HSE06+D3(BJ) gives C4H8N12S6 in No. 14 (remark: doubtful) a hole effective mass m_h* harmonically averaged over directions of 1.774 m_0.
DFT-r2SCAN predicts that BaAl2TiO6 in No. 123 (remark: doubtful) has a hole effective mass m_h* harmonically averaged over directions of 1.891 m_0.
PET-OMAD-S (machine-learned potential) predicts that RbSc2TlSe4 in No. 187 has a lowest ω_opt(Γ) (< 0 if imaginary) of 40.95 1/cm.
PET-OMat-S (machine-learned potential) predicts that Ni4Cu5Sn3 in No. 156 (+1% biaxial strain in the (11-20) plane) has a volume per atom of 13.8 Å³ per atom.